Computed values

trigonal BaFePuO6 in P-31c
functional: HSE06
theoretical smallest direct gap: 2.78 eV

monoclinic Cs2GeH4 in P21/m
functional: r2SCAN+rVV10
valence-band separation Ev1 − Ev2: 0.00 eV